Simulation summary

We ran r²SCAN on an O atom (bonded to 2 In and 1 Ga at 1.85 to 2.19 Å) in amorphous InGaZnO4 (cooled at 3 K/ps) (defect-free, quenched sample 1) (remark: such values missed their lab check; a learned potential made the glass) and found that its quadrupole coupling C_Q of ¹⁷O is 3.74 MHz and its field-gradient asymmetry η is 0.52.